Calculated properties

Crystal, System, Theory, ∫(ρ↑ − ρ↓) dV over the atom's Voronoi cell [electrons], s-projected spin magnetization within the atom's PAW sphere [electrons], p-orbital spin population in the atom's PAW sphere [electrons], Atomic d spin population ρd (PAW sphere) [electrons]
silicon, "Au–F defect pair (Au_Si–F_i), charge +1, spin 1/2, about Cs symmetry, nucleus: Au with 6 Si at 2.44 to 2.91 Å and 1 F at 2.57 Å, part of the defect, 2.46 Å from the atom with the most spin", HSE06, 0.118, -0.008, 0.064, 0.026